First-principles data

HCOO on Ru(10-15) with 1.2 chd nm⁻² preadsorbed, 1.69 nm² cell, chd: 1,3-cyclohexadiene by RPBE//rev-vdW-DF2 (remark: the same calculation in rev-vdW-DF2 missed its lab check on clean surfaces; the clean surface's cell may differ in width) => change in adsorption energy from the clean surface (positive if weaker) 0.19 eV
H2O on MeCp-covered Rh(211) (MeCp coverage 1.7 nm⁻²), periodic surface cell of 1.78 square nanometres by optB88-vdW//rev-vdW-DF2 (remark: the same calculation in rev-vdW-DF2 missed its lab check on clean surfaces; the layer rearranges into a lower form than its reference; the clean surface's cell may differ in width) => change in adsorption energy from the clean surface (positive if weaker) 0.10 eV
SiHCl3/CoSi(100) adsorption system (Co/Si-terminated, precovered with 13.7 Si atoms nm⁻²), periodic surface cell of 1.17 square nanometres by RPBE//rev-vdW-DF2 (remark: the same calculation in rev-vdW-DF2 missed its lab check on clean surfaces; a pose with a barely broken bond is lower; an adsorbed state may be short-lived; it may split as it lands; it binds differently on the clean surface) => change in adsorption energy from the clean surface (positive if weaker) 0.24 eV
BH3 adsorbed on Mo(110) precovered with 2.3 (Cp) per nm², 1.75 nm² cell by RPBE//rev-vdW-DF2 (remark: the same calculation in rev-vdW-DF2 missed its lab check on clean surfaces; the clean surface's cell may differ in width) => change in adsorption energy from the clean surface (positive if weaker) 0.06 eV